DFT results

Within r²SCAN ΔSCF on r²SCAN+rVV10 geometries, a Cl atom (bonded to Hf) of intact adsorbed HfCl4 on (0001)-oriented hexagonal La2O3 with a hydroxylated surface carrying 10.0 OH sites per nm² (adsorbed at a surface density of 0.83 × 10¹⁴ per cm²) (remark: not checked against measurements; one of several forms of this termination; the surface is metastable, as it has a lower form; a bond of the surface opens) is found to have an initial-state contribution to the Cl 2p3/2 core-level shift relative to Cl bonded to Hf in gas-phase HfCl4 of -3.53 eV.